| Formula | Space group | System | Functional | Result |
|---|---|---|---|---|
| C5H10F6N2O4Se2 | P21/c | on the lattice of C5H10F6N2O4S2 | rVV10 | mean nearest-neighbour distance 1.298 angstrom; ⟨d⟩ from the Se site to its 3 NNs 1.702 angstrom |
| Hf3ZrNi4Ga2Sb2 | C2 | +2.4% uniaxial strain along [001], other dimensions held | HSE06 | mean nearest-neighbour distance 2.564 angstrom; minimum first-shell coordination distance d_min of Sb 2.582 angstrom; maximum first-shell Sb–neighbour separation r_max 2.600 angstrom |
| α-tin | - | +4.5% shear strain between [001] and [110] | r²SCAN | mean nearest-neighbour distance 2.825 angstrom; minimum first-shell coordination distance d_min of Sn 2.825 angstrom; maximum first-shell Sn–neighbour separation r_max 2.867 angstrom |
| Ti3HfCN3 | P4/mmm | +4.5% uniaxial strain along [110], other dimensions held | r²SCAN | mean nearest-neighbour distance 2.190 angstrom; minimum first-shell coordination distance d_min of Hf 2.190 angstrom; maximum first-shell Hf–neighbour separation r_max 2.216 angstrom |